Computed values

Compound & Space group & Case & Functional & Remark & Result \\
\hline
RhMnHf$_{2}$ & P4/mmm & neutral manganese antisite on the rhodium site (Mn$_{\mathrm{Rh}}$), 32-atom supercell & DFT (PBEsol) & - & density of states within about 0.4 eV of the Fermi level 0.691 states/eV per atom \\
Bi$_{2}$Rh$_{3}$S$_{2}$ & I2$_{1}$3 & - & BEEF-vdW & - & density of states within about 0.4 eV of the Fermi level 0.510 states/eV per atom \\
1T-VS2 & P-3m1 & Al substituting for V, 25% Al & AM05 & - & density of states within about 0.4 eV of the Fermi level 0.651 states/eV per atom; spin polarisation near the Fermi level 27.61 %; net spin moment of the cell 1.174 μB; largest spin moment on one atom 0.438 μB \\
CuY$_{2}$Mg$_{2}$ & C2/c & - & AM05 & - & density of states within about 0.4 eV of the Fermi level 0.888 states/eV per atom \\
ZrY$_{3}$As$_{4}$ & Cmmm & antimony replacing arsenic (Sb$_{\mathrm{As}}$) (next to 4 Y and 2 Zr), 1-in-16 replacement & HSE06 hybrid DFT & - & density of states within about 0.4 eV of the Fermi level 0.215 states/eV per atom \\
Al$_{2}$In$_{2}$NAs$_{3}$ & Amm2 & - & DFT (PBEsol) & - & density of states within about 0.4 eV of the Fermi level 0.172 states/eV per atom \\
BiCu$_{2}$O$_{3}$ & P2$_{1}$/c & - & AM05 & - & density of states within about 0.4 eV of the Fermi level 0.424 states/eV per atom \\
1T-tantalum disulphide & P-3m1 & oxygen replacing sulfur (O$_{\mathrm{S}}$), O doping level: 5.56% & DFT-LDA & doubtful: the cells may differ in a second way, such as a distortion that only some of them made, so their differences needn't come from the stated change & density of states within about 0.4 eV of the Fermi level 0.395 states/eV per atom \\
hcp elemental ruthenium & - & vanadium substitutional, V doping level: 6.25% & DFT-LDA & - & density of states within about 0.4 eV of the Fermi level 0.833 states/eV per atom \\
GeSi7 & R-3m & N substituting for Ge, under +0.8% of biaxial strain in the (0001) plane ({111} on the underlying cubic axes), 1 in 4 & DFT (PBEsol) & - & density of states within about 0.4 eV of the Fermi level 0.442 states/eV per atom \\
Y$_{8}$BTe$_{4}$S$_{3}$ & R-3m & selenium replacing sulfur (Se$_{\mathrm{S}}$), 1-in-6 replacement & HSE06 hybrid DFT & - & density of states within about 0.4 eV of the Fermi level 0.269 states/eV per atom \\
Ta2PdS6 & C2/m & C substituting for S (site 3 of 3), 1 in 18 & r2SCAN+rVV10 & - & density of states within about 0.4 eV of the Fermi level 0.205 states/eV per atom \\
Ir$_{3}$CoTi$_{4}$ & Cmmm & - & HSE06 hybrid DFT & - & density of states within about 0.4 eV of the Fermi level 0.584 states/eV per atom; spin polarisation near the Fermi level 10.28 %; largest spin moment on one atom 1.915 μB \\
Heusler Co$_{2}$MnGe & - & arsenic replacing manganese (As$_{\mathrm{Mn}}$), As doping level: 25% & BLYP & - & density of states within about 0.4 eV of the Fermi level 0.493 states/eV per atom; spin polarisation near the Fermi level 13.40 %; net spin moment of the cell 18.12 μB; largest spin moment on one atom 3.178 μB \\
ordered Sn$_{0.1875}$Si$_{0.3125}$Ge$_{0.5}$ & R3m & - & HSE06 hybrid DFT & - & density of states within about 0.4 eV of the Fermi level 0.022 states/eV per atom \\
Rh$_{2}$Mg & Fd-3m & lead replacing magnesium (Pb$_{\mathrm{Mg}}$), Pb doping level: 12.5% & HSE06 hybrid DFT & - & density of states within about 0.4 eV of the Fermi level 0.622 states/eV per atom \\
ordered W$_{0.4}$Mo$_{0.6}$N & P-6m2 & phosphorus replacing nitrogen (P$_{\mathrm{N}}$) (site 1 of 3), P doping level: 6.67% & SCAN+rVV10 & - & density of states within about 0.4 eV of the Fermi level 0.466 states/eV per atom \\
ditungsten trinitride & - & carbon replacing nitrogen (C$_{\mathrm{N}}$) (3-fold site) in a sheet, 1-in-21 replacement & DFT-LDA & - & density of states within about 0.4 eV of the Fermi level 0.418 states/eV per atom \\
Ag$_{4}$LaMg$_{5}$ & P4/mmm & - & DFT-LDA & - & density of states within about 0.4 eV of the Fermi level 0.434 states/eV per atom \\
Mo$_{14}$NbTi & Cmmm & neutral molybdenum vacancy (V$_{\mathrm{Mo}}$) (site 1 of 6), 32-atom supercell & DFT (PBEsol) & - & density of states within about 0.4 eV of the Fermi level 0.691 states/eV per atom \\
Rh$_{2}$MoZr$_{3}$ & P4/mmm & neutral molybdenum antisite on the zirconium site (Mo$_{\mathrm{Zr}}$) (8-fold site), 24-atom supercell & SCAN & - & density of states within about 0.4 eV of the Fermi level 0.809 states/eV per atom \\
GaZnBa & Pnma & neutral interstitial zinc (Zn$_{\mathrm{i}}$), 24-atom supercell & DFT-LDA & - & density of states within about 0.4 eV of the Fermi level 0.556 states/eV per atom \\
AlCuBaSi$_{2}$ & I-4m2 & arsenic replacing silicon (As$_{\mathrm{Si}}$), 1-in-10 replacement & HSE06 hybrid DFT & - & density of states within about 0.4 eV of the Fermi level 0.236 states/eV per atom \\
Mo$_{3}$WTa$_{2}$N$_{4}$ & P4mm & - & DFT (PBEsol) & - & density of states within about 0.4 eV of the Fermi level 0.305 states/eV per atom \\